## polar orthorhombic HfO2 (Pca21), C-Y pair (CO–YHf), charge 0, spin 1/2, on the O site with 4 Hf at a mean 2.18 Å, about C1 symmetry, nucleus: O with 3 Hf at 2.04 to 2.14 Å, 2.68 Å from the atom with the most spin
HSE06 results
remark: the electron may be partly the host's own
principal component of A(¹⁷O) with the smallest absolute value: -6.71 MHz
¹⁷O A-tensor eigenvalue of intermediate magnitude: -6.81 MHz
¹⁷O HFC principal value Aii (greatest in magnitude): -23.3 MHz
core contribution to the ¹⁷O Fermi contact term: 4.20 MHz